DFT results

Crystal & System & Functional & Remark & ⁶⁷Zn principal hyperfine coupling constant (smallest in magnitude) [MHz] & ⁶⁷Zn principal hyperfine coupling constant (intermediate in magnitude) [MHz] & ⁶⁷Zn principal hyperfine coupling constant (largest in magnitude) [MHz] \\
\hline
wurtzite zinc monoxide & point defect $\mathrm{P_{O}}$, charge 0, spin 1/2, about C1 symmetry, nucleus: Zn with 3 O at 1.95 to 1.98 Å and 1 P at 2.29 Å, 2.29 Å from the atom with the most spin & HSE06 & the isotropic part lacks core polarization & 2.70 & 5.08 & 20.4 \\